We ran HSE06 on Rb2NaMgF6 (space group Fm-3m) and found that its lowest q = 0 optical phonon frequency ν_opt (minus sign if imaginary) is 80.02 cm-1.
When monoclinic Sn2SiGe5 (space group No. 8) (under biaxial strain of +2% in the (001) plane) is calculated with PET-MAD-S 1.6 (machine-learned potential), the lowest q = 0 optical phonon frequency ν_opt (minus sign if imaginary) is 54.65 cm-1.